{"formula": "YAgPd4Bi2", "sg": "P4/mmm, tetragonal", "xc": "MS0", "remark": "doubtful: it includes the strain energy of another functional's geometry", "mixing energy relative to YPd2Bi and AgPd2Bi in the P4/mmm structure [meV per atom]": -7.315}